Computed values

Task: estimate the DD-r²SCAN result for a niobium–calcium defect pair (Nb_Hf–Ca_Hf) in baddeleyite-type HfO2 (most stable geometry for each charge state) (remark: the pair may not be bound; not checked against measurements).
Answer: relaxation volume (charge -3, Fermi level at the valence band top) 14.4 Å³ and relaxation volume (charge -3, Fermi level at the conduction band bottom) 10.6 Å³

Q: What does ωB97M-V with measured sublimation enthalpies give for the reaction Ni(CH2CHCH2)2(g) + 17/2 O2(g) → Ni(s) + 6 CO2(g) + 5 H2O(g) (remark: this method missed its lab check)?
A: The reaction enthalpy at 298 K is -38.78 eV.

Task: estimate the r²SCAN + one-dimensional multiphonon theory with HSE06 coupling result for nitrogen replacing oxygen in C-type Sc2O3 (total spin moment of 1 μB in the 0 charge state and 0 μB in the -1 charge state) (remark: such values missed their lab check badly, and real capture can be far faster).
Answer: direct multiphonon capture cross-section at 300 K (electron capture at charge 0) 1.9e-22 cm²

Task: estimate the RPBE//r²SCAN+rVV10 result for the reaction O-H* + In(NMe2)3 → O-In(NMe2)2* + HNMe2 (first ligand exchange) on hydroxylated α-Al2O3(0001) surface with 15.3 nm⁻² of bridging OH (1.37 nm² supercell) (remark: not checked against measurements).
Answer: adsorption energy before reaction (negative if bound) -0.17 eV, reaction energy (from the separated reactants to the separated products) -0.46 eV, reaction energy (from the separated reactants to the separated products, at the best site found) -0.60 eV, reaction energy (from the separated reactants to the adsorbed products, before desorption) -0.24 eV and desorption energy of the gaseous product -0.23 eV

Q: What does DFT-LDA give for Ca-substituted ZnO in the layered hexagonal phase, kept flat, with Ca at 8.33% cation-site occupancy (0% biaxial strain relative to the wurtzite phase's (0001) plane, one Zn44Ca4O48 SQS cell) (remark: not checked against measurements)?
A: The energy relative to the wurtzite film is 234.8 meV per formula unit.

Task: estimate the HSE06-D3(BJ)//r²SCAN+rVV10 with a CCSD(T) cluster correction result for the etch step (*O)2SiF2 + HF(g) + HF(g) → (*O)SiF3 + *OH + HF(g) (HF breaking the Si-O back bond, with a second HF as the proton's relay; once the site has reacted with 1 HF) on α-quartz SiO2(10-10) with 7.6 vicinal silanols per nm² (1.31 nm² cell) (remark: not checked against measurements).
Answer: co-adsorption energy of both molecules before reaction (negative if bound) -1.18 eV, reaction energy (from the separated reactants to the separated products) 0.11 eV and reaction energy (from the separated reactants to the adsorbed products, before desorption) -0.12 eV

Task: estimate the GGA-PBEsol result for randomly placed interstitial N atoms in IrAl (Pm-3m) (6.1 per 100 lattice sites, begun on the site that a learned potential chose) (remark: the interstitials may not be on their most stable site; many interstitials left their starting site).
Answer: change in energy per interstitial (if begun instead on the site that a DFT search chose) -0.08 eV

Task: estimate the r²SCAN+rVV10 result for one N2 molecule in non-crystalline SnO2 (at rest in the lowest-energy site of one cell, centered 2.63 Å from the nearest atom of the pristine glass, shortest contact N–O 2.61 Å) (remark: a learned potential made the glass; for the intact gas, which may also react with the glass).
Answer: harmonic wavenumber of the guest with the glass held still (highest mode) 2480 cm-1, harmonic wavenumber of the guest with the glass held still (2nd highest mode) 210 cm-1, harmonic wavenumber of the guest with the glass held still (3rd highest mode) 210 cm-1, harmonic wavenumber of the guest with the glass held still (4th highest mode) 130 cm-1, harmonic wavenumber of the guest with the glass held still (5th highest mode) 130 cm-1 and harmonic wavenumber of the guest with the glass held still (6th highest mode) 70 cm-1